Computed values

| Formula | Symmetry | Functional | Result |
|---|---|---|---|
| hexagonal InCuZr | P6₃/mmc | PBEsol | resistivity times mean free path, ρλ (in the basal plane) 25.93 10⁻¹⁶ Ω m²; resistivity times mean free path, ρλ (along c) 34.94 10⁻¹⁶ Ω m²; Poisson's ratio (Hill average) 0.334; longitudinal speed of sound in a polycrystal 4.632 km/s; transverse speed of sound in a polycrystal 2.311 km/s; elastic Debye temperature 295.2 K |
| NiAs-type NbS | P63/mmc | r²SCAN | resistivity times mean free path, ρλ (in the basal plane) 7.529 10⁻¹⁶ Ω m²; resistivity times mean free path, ρλ (along c) 8.721 10⁻¹⁶ Ω m² |